Computed values

Compound; Space group; System; Theory; Theoretical largest energy gap near the Fermi level [eV]; Theoretical energy gap between occupied and unoccupied states [eV]
ZrSiC2; P63mc; -; HSE06; 1.575; 1.575
FePI; Pmn2₁; Sb_P center, site fraction 1/8; HSEsol; 1.273; 1.273